Calculated properties

1. PbGeSn4S4TeSe in Cm, No. 8: GGA-PBEsol (remark: doubtful: the cell and its end members may not have kept one structure) energy of mixing from Pb2Sn4S4TeSe and Ge2Sn4S4TeSe in the Cm structure 12.62 meV/atom